First-principles data

Formula & System & Method & Remark & Result \\
\hline
dimerized (100) surface of Si$_{0.5}$Ge$_{0.5}$ with (2×1) periodicity and one chlorine atom adsorbed on each dimer atom & surface Ge atom (bonded to 3 Si, and to C of the adsorbate; 2.0 Å below the adsorbate-free surface's top heavy atom) beside reacted GaMe3 (split into C2H6ClGa (with Cl from the slab, on Cl) and CH3 (on Ge)), coverage 0.82 × 10¹⁴ cm⁻² & r2SCAN ΔSCF on r2SCAN+rVV10 geometries & its lab check passed, but had no case like this; one random arrangement of the alloy; a 3p hole stands in for the 3d one; other products may be lower & Ge 3d5/2 BE (vs. E$_{vac}$ of the adsorbate-free surface, one-point calibration to experiment) 35.04 eV; Ge 3d5/2 binding energy shift relative to the substrate peak 0.05 eV; Ge 3d5/2 initial-state shift vs. the substrate line -0.16 eV; final-state term of ΔE$_B$(Ge 3d5/2) relative to the substrate peak 0.21 eV \\
Ge(100)-(2×1), with one H on each dimer atom & surface Ge atom (bonded to 3 Ge, and to In of the adsorbate; 0.1 Å above the adsorbate-free surface's top heavy atom) beside the adsorbed product of the step Ge-H* + InMe3 → Ge-InMe2* + CH4, coverage 0.78 per nm² & PBEsol ΔSCF on r2SCAN+rVV10 geometries & its lab check passed, but had no case like this; a 3p hole stands in for the 3d one; the product may have lower forms & Ge 3d5/2 BE (vs. E$_{vac}$ of the adsorbate-free surface, one-point calibration to experiment) 33.52 eV; Ge 3d5/2 binding energy shift relative to the substrate peak -0.19 eV \\